Q: What does ωB97X-D3(BJ) give for the gas-phase protolysis WCl5 + H2O2 → W(OOH)Cl4 + HCl?
A: The d(W-Cl) for the reacting bond of reactant 1 is 2.30 Å, the MBO(W–Cl) for the reacting bond in the first reactant is 1.10, the Hirshfeld charge q_W in reactant 1 is 0.51 e, the length of the hydrogen–oxygen bond that reacts in the second reactant is 0.97 Å and the MBO of the reacting H–O bond in reactant 2 is 0.98.

Q: What does ωB97X-D3(BJ) give for the gas-phase formation of WO(SiCl3)Cl3 and SiCl4 from WOCl4 and Si2Cl6 by silylation?
A: The d(W-Cl) for the reacting bond of reactant 1 is 2.28 Å, the MBO(W–Cl) for the reacting bond in the first reactant is 1.10, the Hirshfeld charge q_W in reactant 1 is 0.69 e, the bond length r(Si–Si) for the reacting bond of reactant 2 is 2.31 Å, the Mayer bond order (MBO) of the second reactant's reacting Si–Si bond is 0.90 and the partial atomic charge (Hirshfeld) on the reacting silicon of the second reactant is 0.24 e.

Task: estimate the ωB97X-D3(BJ) result for the gas-phase TS for WCl5 + Si(NH2)(OSiH3)3 → W(NHSi(OSiH3)3)Cl4 + HCl (doublet path; second reactant: a molecular model of an amino group on oxide; surface modeled: silicon oxynitride).
Answer: d(W–Cl) of the breaking bond 2.71 Å, MBO of the breaking W–Cl bond 0.45, d(H–N) of the breaking bond 1.55 Å, MBO of the breaking H–N bond 0.17, W-N distance (forming bond) 2.01 Å and Mayer bond order of the incipient W···N bond 0.93

Task: estimate the ωB97X-D3(BJ) result for the gas-phase conversion of W(CH3)5Cl to W(CH3)4Cl2 via protonolysis by HCl with release of CH4.
Answer: length of the new tungsten–chlorine bond in the first reaction product 2.30 Å, MBO of the newly formed W–Cl bond in product 1 1.09, W Hirshfeld charge (first product) 0.61 e, H-C bond length in the second product (bond formed by the reaction) 1.10 Å and Mayer's bond order for the new hydrogen-carbon bond in the second-listed product 1.00

Task: estimate the ωB97X-V result for the transition state for the gas-phase protolysis reaction W(CH3O)Cl5 + CH3OH → W(CH3O)2Cl4 + HCl (singlet reaction channel).
Answer: d(W–Cl) of the breaking bond 3.12 Å, MBO of the breaking W–Cl bond 0.40, d(H–O) of the breaking bond 1.07 Å, MBO of the breaking H–O bond 0.64, W-O distance (forming bond) 2.13 Å and Mayer bond order of the incipient W···O bond 0.56

Task: estimate the ωB97X-D3(BJ) result for the pre-reactive complex for gas-phase ligand exchange between WHCl4 and AlH3 to form WH2Cl3 and AlH2Cl (doublet spin state).
Answer: interatomic distance R(W-Cl) for the bond cleaved during the reaction 2.30 Å, W-Cl MBO (bond broken on reaction) 1.15, interatomic distance R(Al-H) for the bond cleaved during the reaction 1.73 Å, Al-H MBO (bond broken on reaction) 0.38, W–H separation for the bond created by the reaction 1.80 Å and MBO of the W–H bond that forms in the reaction 0.53